Computed values

[r²SCAN] Sc6FeP2 in Pmc2_1: n(Sc 3d) per atom summed over filled states = 1.9, normalized first moment of the occupied Sc 3d projected density of states about EF = -1.83 eV, n(Fe 3d) per atom summed over filled states = 6.8, normalized first moment of the occupied Fe 3d projected density of states about EF = -2.41 eV, n(P 3p) per atom summed over filled states = 4.2, normalized first moment of the occupied P 3p projected density of states about EF = -3.80 eV
[r2SCAN+U] NiMn(PO4)2 in R3: n(O 2p) per atom summed over filled states = 5.0, VBM-referenced center of mass of the occupied O 2p partial DOS = -3.53 eV
[r2SCAN+rVV10] Rb2CeSc2S6 in C2/m: n(S 3p) per atom summed over filled states = 4.8, VBM-referenced center of mass of the occupied S 3p partial DOS = -1.45 eV
[r²SCAN] Ba(BF4)(PF6) in P-62m: n(Ba 5p) per atom summed over filled states = 6.0, VBM-referenced center of mass of the occupied Ba 5p partial DOS = -8.35 eV, n(B 2p) per atom summed over filled states = 0.8, VBM-referenced center of mass of the occupied B 2p partial DOS = -4.08 eV, n(P 3p) per atom summed over filled states = 0.8, VBM-referenced center of mass of the occupied P 3p partial DOS = -5.36 eV
[r²SCAN] Ti2FeNiPd2Al2 in P-4m2: n(Ti 3d) per atom summed over filled states = 2.8, normalized first moment of the occupied Ti 3d projected density of states about EF = -2.36 eV, n(Fe 3d) per atom summed over filled states = 6.9, normalized first moment of the occupied Fe 3d projected density of states about EF = -1.83 eV, n(Ni 3d) per atom summed over filled states = 8.9, normalized first moment of the occupied Ni 3d projected density of states about EF = -2.05 eV
[r2SCAN+U] CaPuO2Br in P21/m: n(Pu 6d) per atom summed over filled states = 1.3, VBM-referenced center of mass of the occupied Pu 6d partial DOS = -4.35 eV, n(Pu 5f) per atom summed over filled states = 5.2, VBM-referenced center of mass of the occupied Pu 5f partial DOS = -0.73 eV, n(O 2p) per atom summed over filled states = 5.0, VBM-referenced center of mass of the occupied O 2p partial DOS = -3.63 eV
[r2SCAN+U+rVV10] C14H26MnO20S2 in P-1: n(Mn 3d) per atom summed over filled states = 5.2, VBM-referenced center of mass of the occupied Mn 3d partial DOS = -1.68 eV, n(H 1s) per atom summed over filled states = 0.4, VBM-referenced center of mass of the occupied H 1s partial DOS = -7.36 eV, n(C 2p) per atom summed over filled states = 2.6, VBM-referenced center of mass of the occupied C 2p partial DOS = -5.40 eV
[r²SCAN] ZnB3O4(OH)3 in P2_1/c: n(O 2p) per atom summed over filled states = 5.0, VBM-referenced center of mass of the occupied O 2p partial DOS = -3.43 eV
[r²SCAN] TiV6Mn2 in C2/m: n(Ti 3d) per atom summed over filled states = 3.0, normalized first moment of the occupied Ti 3d projected density of states about EF = -1.72 eV, n(V 3d) per atom summed over filled states = 4.0, normalized first moment of the occupied V 3d projected density of states about EF = -1.58 eV, n(Mn 3d) per atom summed over filled states = 6.0, normalized first moment of the occupied Mn 3d projected density of states about EF = -1.72 eV
[r²SCAN] UNbB4 in P6/mmm: n(B 2p) per atom summed over filled states = 2.3, normalized first moment of the occupied B 2p projected density of states about EF = -4.89 eV
[r²SCAN] LaMgNiIn3 in Pmma: n(In 5s) per atom summed over filled states = 1.2, normalized first moment of the occupied In 5s projected density of states about EF = -6.00 eV, n(In 5p) per atom summed over filled states = 2.4, normalized first moment of the occupied In 5p projected density of states about EF = -2.96 eV
[r²SCAN] Ca4PtN in C2/c: n(Pt 5d) per atom summed over filled states = 9.6, normalized first moment of the occupied Pt 5d projected density of states about EF = -2.95 eV, n(N 2p) per atom summed over filled states = 4.9, normalized first moment of the occupied N 2p projected density of states about EF = -2.35 eV
[r²SCAN] HfZrTiNi3PdAs4 in Pm: n(As 4p) per atom summed over filled states = 3.8, normalized first moment of the occupied As 4p projected density of states about EF = -4.37 eV
[r²SCAN] Mg3PdCu in Cmcm: n(Pd 4d) per atom summed over filled states = 9.7, normalized first moment of the occupied Pd 4d projected density of states about EF = -3.30 eV, n(Cu 3d) per atom summed over filled states = 9.9, normalized first moment of the occupied Cu 3d projected density of states about EF = -3.07 eV
[r2SCAN+rVV10] Cs3Na2I5 in Immm: n(Cs 5p) per atom summed over filled states = 6.0, VBM-referenced center of mass of the occupied Cs 5p partial DOS = -7.24 eV, n(I 5p) per atom summed over filled states = 5.7, VBM-referenced center of mass of the occupied I 5p partial DOS = -0.76 eV
[r²SCAN] SrLaAgZn in F-43m: n(Zn 3d) per atom summed over filled states = 10, normalized first moment of the occupied Zn 3d projected density of states about EF = -7.18 eV